Calculated properties

A surface Co atom (bonded to 9 Co, and to Hf of the adsorbate; 0.1 Å below the adsorbate-free surface's top heavy atom; one of 2 alike) beside intact adsorbed HfF4 on bare Co(0001) (coverage 1.19 per nm²) was studied in r2SCAN+rVV10, where its Co-Co bond length (min) equals 2.35 Å, its longest Co-Co bond distance equals 2.49 Å and its interatomic distance of the Co-Hf bond (substrate to adsorbate) equals 2.93 Å.